Simulation summary

formula	system	theory	remark	initial-state Se 3d binding-energy shift caused by the defect (one atom 3.9 Å from the defect's centre) [eV]	initial-state W 4f binding-energy shift caused by the defect (one atom 4.0 Å from the defect's centre) [eV]	initial-state Se 3d binding-energy shift caused by the defect (one atom 4.0 Å from the defect's centre) [eV]	initial-state O 1s binding-energy shift caused by the defect (one atom 4.0 Å from the defect's centre) [eV]
a-HfO2-coated WSe2 monolayer	O dangling bond (backed by one Hf) (charge +1; 0.3 Å into the amorphous HfO2 from the interface; nearest its centre are O at 0.0 Å, Se at 1.7 Å and Hf at 2.1 Å) in a stack	PBEsol on HSE06+D3(BJ) geometries	atoms' shifts narrowly missed their lab check; one small model of the interface; includes a wider rearrangement of the stack; atoms move off their sites	0.27	0.34	0.26	0.01